## tetragonal LuNbO₄ [No. 141]
HSE06 hybrid DFT results
electronic part of the relative permittivity (εel): 3.65
min ω_opt(Γ): 70 1/cm
highest phonon frequency at Γ with the non-analytical term correction: 933 1/cm

## orthorhombic MgZn₅O₆ [No. 65]
HSE06 hybrid DFT results
calculated band gap Eg: 2.96 eV

## orthorhombic K₂ZnO₂ [No. 72]
HSE06 hybrid DFT results
atomic volume: 17.0 A^3/atom

## orthorhombic YCu₃Ga₂ [No. 65]
anisotropic Eliashberg theory in PBEsol results
superconducting transition temperature from anisotropic Eliashberg theory: 0.1 K